First-principles data

Calculations on the band of the skeletal bend at C bonded to two C and Si (mixed with the C-C stretch of CH bonded to two C; antisymmetric Si-O stretch of O bonded to two Si; one mode per cell) at the reacting site after the step O-H* + SiPh(OMe)3 → O-SiPh(OMe)2* + MeOH on hydroxylated (101) face of α-cristobalite SiO$_{2}$ with 4.9 OH nm⁻² present as single silanols (1.6 nm² cell) with rev-vdW-DF2 (remark: such values missed their lab check in r2SCAN+rVV10; the product may have lower forms) yield a wave number (harmonic) of 1108 cm-1.
With PBE0-D3(BJ)//ωB97X-D3(BJ), we obtain for the ion-pair process e⁻ + MnH(CO)$_{2}$ → [MnH(CO)]⁻ + [CO]⁺ + e⁻ (gas phase) (remark: not checked against measurements; a ground state's spin is unsure) a reaction threshold energy from thermochemistry at 0 K of 14.13 eV.
With harmonic transition-state theory on rev-vdW-DF2, we obtain for splitting of chemisorbed CH$_{2}$NH into adsorbed CHNH and a hydrogen adatom on Si-terminated NiSi$_{2}$(111) (remark: this method missed its lab check on barriers) a log10 of the forward rate constant in s⁻¹ at 200 °C of 4.2, a log10 of the forward rate constant in s⁻¹ at 300 °C of 5.7, a log10 of the forward rate constant in s⁻¹ at 400 °C of 6.7, a 300 °C reverse rate constant per site at unit coverages, log10(k/s⁻¹) of 8.6 and a log10 of the reactive sticking coefficient at 300 °C of -0.2.
Calculations on an Au–F defect pair ($\mathrm{Au_{Si}}$–$\mathrm{F_{i}}$) in elemental silicon (net spin 2 μB at charge 0 and 1 μB at charge -1) with r2SCAN (remark: it has rearranged away from the named sites; the spin is unsure; a lower electronic state was found; one vibration describes it poorly; such barriers missed their lab check, and real ones can be far lower) yield a classical electron capture barrier at charge 0 from the configuration coordinate diagram of 0.01 eV, a Marcus barrier for electron capture in charge state 0 of 0.00 eV and a non-radiative hole-capture barrier by Marcus theory, starting from charge state -1 of 0.39 eV.
Calculations on a Ga atom (in C4H10Ga; bonded to 2 C, and to 2 O of the surface) of reacted GaEt3 (split into C4H10Ga (on Al and O) and C2H5 (on Al)) on bare α-Al2O3(0001) (coverage 0.73 per nm²) with r2SCAN on r2SCAN+rVV10 geometries (remark: other products may be lower) yield a ground-state Bader charge of Ga of 1.57 e, a Ga Bader charge (core-hole state, incl. hole charge) of 1.85 e and a screening electrons gained by the adsorbate with the core hole (Bader count, which overstates charge transfer) of 0.29.
Calculations on gaseous ReO3I with PBE0-D3(BJ) yield a permanent electric dipole moment of 2.61 D, a HOMO energy, E$_{HOMO}$ of -8.94 eV, a calculated HOMO–LUMO gap of 5.60 eV, a ZPE correction to the electronic energy of 28.0 kJ/mol, a standard-state entropy at 298 K of 342 J/(mol K) and a harmonic ν̃ of the most intense IR band of 1026 cm-1.
Calculations on the gas-phase dissociative electron attachment e⁻ + WOF4(NHMe2) → WF4(NHMe2)⁻ (as loosely held pieces) + O with B2GP-PLYP-D3(BJ)//ωB97X-D3(BJ) (remark: not checked against measurements; a ground state's spin is unsure) yield a reaction threshold energy from thermochemistry at 0 K of 6.62 eV.
With transition-state theory on HSE06-D3(BJ)//r2SCAN+rVV10 with a ωB97M-V cluster correction, we obtain for the etch step (*Ge)3GeCl + H2O(g) + H2O(g) → (*Ge)3Ge(OH) + HCl(g) + H2O(g) (H2O replacing Cl, with a second H2O as the proton's relay) on slab of Ge(111) whose top-layer atoms are each capped with one Cl (1.25 nm² cell) (remark: r2SCAN+rVV10 missed its lab check on barriers; a lower path may exist; the products lie above the transition state) a decadic logarithm of the barrier-crossing rate constant in s⁻¹ from the adsorbed state at 25 °C of -4.9, a decadic logarithm of the barrier-crossing rate constant in s⁻¹ from the adsorbed state at 250 °C of 0.9 and a decadic logarithm of the barrier-crossing rate constant in s⁻¹ from the adsorbed state at 600 °C of 4.0.
With HSE06 on r2SCAN geometries, we obtain for an O atom (of a hydroxyl; neighbours Ga at 1.86 Å (which has 4 O), Ga at 1.93 Å (4 O); H at 0.997 Å; 1.0 Å from the defect) at interstitial H (charge +1; as a hydroxyl; nearest metals Ga at 2.4 Å, Ga at 2.5 Å, Zn at 2.9 Å, Zn at 3.1 Å and Ga at 3.2 Å) in amorphous InGaZnO4 of low density (5.24 g/cm³) (remark: such values missed their lab check; a learned potential made the glass) a nuclear quadrupole coupling constant C_Q of ¹⁷O of 7.75 MHz and an asymmetry η$_{Q}$ of the quadrupole coupling tensor of 0.41.
Calculations on an O atom (bonded to 3 Al at 1.79 to 1.82 Å; 4.4 Å from the defect's centre; 0.8 Å into the amorphous Al2O3 from the interface) at an O vacancy (charge 0; 5.1 Å into the amorphous Al2O3 from the interface) in a stack of amorphous Al2O3 on amorphous InGaZnO4 with PBEsol ΔSCF on HSE06 geometries (remark: atoms' shifts narrowly missed their lab check; one small model of the interface; the band offset between the layers probably has the wrong sign) yield an O 1s BE shift (reference: mean peak position inside the amorphous InGaZnO$_{4}$, defect absent) of 0.61 eV, an initial-state part of ΔE$_{B}$(O 1s) w.r.t. the mean E$_{B}$ of interior sites in amorphous InGaZnO$_{4}$ with the defect absent of -0.64 eV and a core-hole relaxation contribution to the O 1s chemical shift vs. the defect-free a-InGaZnO$_{4}$ interior average of 1.25 eV.
Calculations on gaseous GaBr3(CO) (name: tribromo(carbonyl)gallium) with ωB97M-V without VV10//ωB97X-D3(BJ) (remark: not checked against measurements) yield a mean static electronic polarizability volume α′ of 15.8 Å^3.
With rev-vdW-DF2, we obtain for the step in which adsorbed CCHCH$_{2}$CCCH$_{2}$CH$_{2}$CO and adsorbed O react to give adsorbed CCHCHCCCH$_{2}$CH$_{2}$CO and adsorbed OH on Ru(0001) (remark: this method missed its lab check) a transition-state energy relative to the separately adsorbed reactants of 1.46 eV.